LiBiI4 (lithium bismuth iodide) [Imma], +1% biaxial strain in the (001) plane
functional: r2SCAN+D3(BJ)
theoretical E_gap: 1.97 eV

Mn2NBr [R-3m]
functional: HSEsol
remark: not the ground state
theoretical E_gap: 0.00 eV

Pb2HfTiO6 (lead hafnium titanium oxide) [P4mm]
functional: r2SCANh
theoretical E_gap: 3.62 eV

Ag-Cu-Pd-Sn compound AgCuPdSn [F-43m], on the lattice of AgCuNiSn
functional: WC
theoretical E_gap: 0.00 eV